Simulation summary

## CsRbAgSb in P21/m
DFT (PBEsol) results
cell volume per atom: 38.3 Å³/atom